First-principles data

[PBE0-D3(BJ) on r2SCAN+rVV10 geometries] amorphous-phase TeO2, reaction Te-O + H2O → Te-OH + H-O of one molecule with one Te-O bond, attack on the Te of an TeO4 unit at one 2.11 Å bond chosen for a low saddle point, leaving O shared by 2 Te with a bridging angle of 125° (remark: a learned potential made the glass): calculated gamma-point energy gap of the simulation cell before exposure to the molecule = 4.59 eV, calculated zone-center band gap of the supercell with the intact molecule next to the reaction site = 4.75 eV, calculated HOMO–LUMO gap of the transition-state cell at Γ = 4.40 eV, calculated band gap E_g of the simulation cell (Γ point, product) = 4.25 eV
[PBE0-D3(BJ) on r2SCAN+rVV10 geometries] a-Si:H (10% H, H12Si108 cell), reaction Si-Si + H2S → Si-SH + H-Si of one molecule with one Si-Si bond, at one 2.45 Å bond picked for a low product, with the attacked Si bonded to 1 H and 3 Si, and the leaving Si to 4 Si at angles of 109°, 119° and 122° to the bond (remark: a learned potential made the glass): calculated gamma-point energy gap of the simulation cell before exposure to the molecule = 2.33 eV, calculated zone-center band gap of the supercell with the intact molecule next to the reaction site = 2.34 eV, calculated HOMO–LUMO gap of the transition-state cell at Γ = 2.30 eV, calculated band gap E_g of the simulation cell (Γ point, product) = 2.35 eV
[PBE0-D3(BJ) on r2SCAN+rVV10 geometries] amorphous-phase AlN, reaction Al-N + CH3OH → Al-OCH3 + H-N of one molecule with one Al-N bond, for one 1.86 Å bond chosen for a low-energy transition state, attacked Al bonded to 4 N, leaving N bonded to 4 Al at 86°, 107° and 162° to that bond (remark: a learned potential made the glass): calculated gamma-point energy gap of the simulation cell before exposure to the molecule = 4.21 eV
[PBE0-D3(BJ) on r2SCAN+rVV10 geometries] amorphous-phase La2O3, reaction La-O + HBr → La-Br + H-O of one molecule with one La-O bond, at one representative 2.48 Å La–O bond, attacked La coordinated by 7 O, leaving O by 4 La at 93°, 98° and 103° to that bond (remark: a learned potential made the glass; the molecule falls apart with no barrier; the attacked bond doesn't fully break): calculated band gap E_g of the simulation cell (Γ point, product) = 5.47 eV
[r2SCAN+rVV10] SiOₓ (amorphous, x = 1.5, cell formula Si44O66), reaction Si-O + H2 → Si-H + H-O of one molecule with one Si-O bond, at a typical Si–O–Si linkage of 156°, breaking bond 1.6 Å, target Si bonded to 4 O, leaving O to 2 Si (remark: the glass is a bond-switching model; the attacked bond doesn't fully break; a higher saddle may lie on the way): calculated HOMO–LUMO gap of the transition-state cell at Γ = 2.90 eV
[PBE0-D3(BJ) on r2SCAN+rVV10 geometries] amorphous-phase GeSe2, reaction Ge-Se + HCl → Ge-Cl + H-Se of one molecule with one Ge-Se bond, one bond chosen for product stability, 2.4 Å long, coordination 4 Se at the attacked Ge and 2 Ge at the leaving Se, angle at that Se 79° (remark: a learned potential made the glass): calculated gamma-point energy gap of the simulation cell before exposure to the molecule = 2.39 eV, calculated zone-center band gap of the supercell with the intact molecule next to the reaction site = 2.39 eV, calculated band gap E_g of the simulation cell (Γ point, product) = 2.38 eV
[r2SCAN+rVV10] amorphous-phase ZrSiO4, reaction Si-O + H2 → Si-H + H-O of one molecule with one Si-O bond, for one 1.59 Å Si–O bond chosen for a low-energy transition state, attacked Si bonded to 4 O, leaving O bonded to 1 Si and 1 Zr with a bond angle of 126° (remark: a learned potential made the glass; the highest of 2 saddles; the attacked bond doesn't fully break): calculated HOMO–LUMO gap of the transition-state cell at Γ = 3.44 eV
[r2SCAN+rVV10] amorphous-phase MgSiO3, reaction Si-O + HCl → Si-Cl + H-O of one molecule with one Si-O bond, local environment of one typical 1.6 Å bond: 4 O around the attacked Si, 1 Si and 2 Mg around the leaving O, whose remaining bonds make 103° and 137° with that bond (remark: a learned potential made the glass; the molecule splits at another bond first): calculated band gap E_g of the simulation cell (Γ point, product) = 4.54 eV
[PBE0-D3(BJ) on r2SCAN+rVV10 geometries] amorphous-phase InGaZnO4, reaction Zn-O + HCl → Zn-Cl + H-O of one molecule with one Zn-O bond, one typical scissile bond of 1.95 Å, first coordination shell of the attacked Zn: 4 O, of the leaving O: 2 Zn, 2 In at 93°, 93° and 127° from the bond (remark: a learned potential made the glass; the molecule falls apart with no barrier; the attacked bond doesn't fully break): calculated band gap E_g of the simulation cell (Γ point, product) = 3.32 eV
[PBE0-D3(BJ) on r2SCAN+rVV10 geometries] amorphous SiBCN with 8% H (modelled as Si28B24N54C8H10), reaction B-N + CH3OH → B-OCH3 + H-N of one molecule with one B-N bond, at one 1.45 Å bond picked for a low transition state, with the attacked B bonded to 3 N, and the leaving N to 1 H and 2 B at angles of 104° and 118° to the bond (remark: the glass is a bond-switching model; this glass's gap and easiest reactions may be those of defects; the attacked bond doesn't fully break): calculated HOMO–LUMO gap of the transition-state cell at Γ = 4.46 eV, calculated band gap E_g of the simulation cell (Γ point, product) = 4.11 eV
[PBE0-D3(BJ) on r2SCAN+rVV10 geometries] amorphous-phase As2Se3, reaction As-As + HCl → As-Cl + H-As of one molecule with one As-As bond, d(As–As) = 2.55 Å, site selected for a low-lying TS, attacked As (2 Se + 1 As), leaving As (1 Se + 2 As, at 85° and 101° to the bond) (remark: a learned potential made the glass): calculated gamma-point energy gap of the simulation cell before exposure to the molecule = 2.72 eV, calculated zone-center band gap of the supercell with the intact molecule next to the reaction site = 2.63 eV, calculated band gap E_g of the simulation cell (Γ point, product) = 2.72 eV
[PBE0-D3(BJ) on r2SCAN+rVV10 geometries] amorphous-phase HfSiO4, reaction Si-O + HBr → Si-Br + H-O of one molecule with one Si-O bond, for cleavage of one 1.6 Å bond chosen for its low transition- and final-state energies, with attack on Si bound to 4 O and the leaving O bridging 2 Si at 130° (remark: a learned potential made the glass): calculated gamma-point energy gap of the simulation cell before exposure to the molecule = 6.72 eV, calculated zone-center band gap of the supercell with the intact molecule next to the reaction site = 6.73 eV
[PBE0-D3(BJ) on r2SCAN+rVV10 geometries] OSG (SiCOH) with one methyl group per three Si atoms (modeled as Si30C10O55H30), reaction Si-CH3 + HBr → Si-Br + CH4 of one molecule with one Si-CH3 bond, one bond chosen for a low TS, 1.84 Å long, coordination 3 O + 1 C at the attacked Si and 3 H + 1 Si at the leaving C, angles to the bond at that C 111°, 111°, 111° (remark: the glass is a bond-switching model): calculated gamma-point energy gap of the simulation cell before exposure to the molecule = 7.95 eV, calculated zone-center band gap of the supercell with the intact molecule next to the reaction site = 7.33 eV, calculated HOMO–LUMO gap of the transition-state cell at Γ = 5.40 eV, calculated band gap E_g of the simulation cell (Γ point, product) = 7.51 eV
[PBE0-D3(BJ) on r2SCAN+rVV10 geometries] amorphous-phase HfAl2O5, reaction Hf-O + HCl → Hf-Cl + H-O of one molecule with one Hf-O bond, one Hf–O bond (2.3 Å, chosen for a low saddle-point energy), Hf under attack 7-fold coordinated by O, leaving O shared by 2 Al and 1 Hf at 99° and 128° to the bond (remark: a learned potential made the glass; the molecule falls apart with no barrier; the attacked bond doesn't fully break): calculated band gap E_g of the simulation cell (Γ point, product) = 6.43 eV
[PBE0-D3(BJ) on r2SCAN+rVV10 geometries] amorphous-phase Hf2Si2O5N2, reaction Si-O + NH3 → Si-NH2 + H-O of one molecule with one Si-O bond, selected typical bond: 1.65 Å, target Si coordination: 2 O and 2 N, leaving O coordination: 1 Si and 2 Hf, angles to the bond at that O: 85°, 133° (remark: a learned potential made the glass; the highest of 2 saddles; a higher saddle may lie on the way): calculated HOMO–LUMO gap of the transition-state cell at Γ = 5.41 eV
[r2SCAN+rVV10] amorphous-phase Nb2O5, reaction Nb-O + HCl → Nb-Cl + H-O of one molecule with one Nb-O bond, one representative bond, d(Nb–O) = 1.9 Å, forming ∠Nb–O–Nb = 106° and 131°, attacked Nb bound to 6 O, leaving O to 3 Nb (remark: a learned potential made the glass): calculated gamma-point energy gap of the simulation cell before exposure to the molecule = 3.10 eV